[GGA-PBE] ordered HgS0.5Te0.5 (P4/mmm, no. 123): N(E) within ~0.2 eV of EF = 0.476 states/eV per atom, mean Fermi speed = 6.261 10⁵ m/s
[GGA-PBEsol] Al2NP (R3m, no. 160), (0001) plane strained biaxially by +3%: mean atomic volume = 15.6 Å³ per atom